{"compound": "SnSi₇", "space_group": "P4̄m2", "system": "+1% biaxial strain in the (001) plane, other dimensions held", "method": "rVV10", "ΔE vs. the undeformed cell [meV atom⁻¹]": 2.378, "average of the two in-plane principal stresses (tension taken as positive) [GPa]": 1.735}